Simulation summary

slab model of the monoclinic Hf0.5Zr0.5O2 (-111) surface (P21/c, free-standing, 6 cation layers), Hf and Zr in alternate planes, with 2 H2O taken up on each face, doped with 2 N for O and 1 O vacancy per 44 Å² cell, dopants in the second cation layer at the face with the higher vacuum level before doping | LDA on r2SCAN+rVV10 geometries (remark: not checked against measurements) | nitrogen incorporation energy with uptake of NH3 and release of H2O 3.106 eV per N